Simulation summary

With DFT-PBE, we obtain for the (001) surface of PdTe₂ in #205 (10.2 Å thick layer) a mean distance to the nearest neighbour of 2.726 Å, a distance between the film's outermost nuclei of 8.536 Å and a shortest distance between two atoms of 2.709 Å.
Calculations on a 2D slab of YCI in #12 (number of layers: 1) with PBE+D3(BJ) yield a mean distance to the nearest neighbour of 2.247 Å, a height between the outermost atoms of 6.953 Å, a lattice constant a of 3.865 Å and a lattice constant b of 7.215 Å.
Calculations on the (10-10) surface of wurtzite AlN in P63mc (16.2 Å film) with DFT-PBEsol yield a mean distance to the nearest neighbour of 1.857 Å, a distance between the film's outermost nuclei of 14.30 Å and a shortest distance between two atoms of 1.770 Å.
With DFT-PBEsol, we obtain for the (001) surface of AgP₂ in #14 (10.7 Å thick layer) a mean distance to the nearest neighbour of 2.261 Å, a distance between the film's outermost nuclei of 9.603 Å and a shortest distance between two atoms of 2.115 Å.
Calculations on the (110) surface of zinc blende CdS in #216 (10.3 Å thick layer) with DFT-PBEsol yield a mean distance to the nearest neighbour of 2.479 Å, a distance between the film's outermost nuclei of 8.536 Å and a shortest distance between two atoms of 2.444 Å.
With DFT-PBEsol, we obtain for the (001) surface of C54 TiSi₂ (4.2 Å thick layer) a mean distance to the nearest neighbour of 2.472 Å, a distance between the film's outermost nuclei of 2.208 Å and a shortest distance between two atoms of 2.443 Å.
With r²SCAN+D3(BJ), we obtain for a sheet of Sn2GeSe6 in C2/m (1 layer) a mean distance to the nearest neighbour of 2.628 Å, a height between the outermost atoms of 3.204 Å, a lattice constant a of 3.749 Å and a lattice constant b of 19.46 Å.
With DFT-PBEsol, we obtain for the (100) surface of ferroelectric orthorhombic ZrO₂ (10.5 Å thick layer) (remark: doubtful: a label or description may not fit the structure that was computed) a mean distance to the nearest neighbour of 2.027 Å, a distance between the film's outermost nuclei of 9.780 Å and a shortest distance between two atoms of 2.017 Å.